Computed values

PBEsol on HSE06 geometries run on amorphous SiO2 capped with amorphous Hf0.5Zr0.5O2, interstitial H (charge -1; 0.5 Å into the amorphous SiO2 from the interface; nearest its centre are H at 0.0 Å, Hf at 1.8 Å and O at 2.6 Å) in a stack (remark: atoms' shifts narrowly missed their lab check; one small model of the interface; includes a wider rearrangement of the stack) finished: initial-state Hf 4f binding-energy shift caused by the defect (one atom 1.8 Å from the defect's centre) = -0.22 eV, initial-state O 1s binding-energy shift caused by the defect (one atom 2.6 Å from the defect's centre, the 3rd highest in value of 3 sorts there) = -0.30 eV, initial-state O 1s binding-energy shift caused by the defect (one atom 2.6 Å from the defect's centre, the 2nd highest in value of 3 sorts there) = -0.04 eV, initial-state O 1s binding-energy shift caused by the defect (one atom 2.6 Å from the defect's centre, the highest in value of 3 sorts there) = 0.65 eV, initial-state O 1s binding-energy shift caused by the defect (one atom 2.8 Å from the defect's centre) = -0.20 eV, initial-state Si 2p binding-energy shift caused by the defect (one atom 2.9 Å from the defect's centre) = -0.31 eV